DFT results

Q: What does r²SCAN give for the titanium gallium aluminum nitride Ti4GaAlN2 (P-6m2)?
A: The shear modulus is 124 GPa and the Young's modulus is 300 GPa.

Task: estimate the r²SCAN result for the manganese cobalt arsenide Mn5Co6As (Cmmm).
Answer: shear modulus 115 GPa and Young's modulus 290 GPa

Task: estimate the r²SCAN result for intermetallic Ca2Zn7Ga (Amm2).
Answer: shear modulus 27 GPa and Young's modulus 71 GPa

Q: What does r²SCAN give for the barium lanthanum telluride BaLa2Te3 (P-3m1)?
A: The shear modulus is 23 GPa and the Young's modulus is 59 GPa.

Task: estimate the r²SCAN result for intermetallic Fe3Co4Al (P4/mmm).
Answer: shear modulus 122 GPa and Young's modulus 304 GPa

Task: estimate the GGA-PBEsol result for the tantalum aluminum carbide Ta3AlC (Cmcm).
Answer: shear modulus 105 GPa and Young's modulus 272 GPa

Q: What does r²SCAN give for the strontium indium oxide Sr7In3O2 (Cmmm)?
A: The shear modulus is 27 GPa and the Young's modulus is 67 GPa.

Q: What does r2SCAN+U give for the bismuth iron gallium oxide Bi2Fe2Ga2O9 (Pbam)?
A: The shear modulus is 53 GPa and the Young's modulus is 134 GPa.